PET-MAD-S 1.6 (machine-learned potential) run on orthorhombic Zr₃SiP (space group Cmcm) (remark: doubtful: it relaxed to a cell whose proportions differ from the given one's by over 8%) finished: V/N = 20.0 Å³ per atom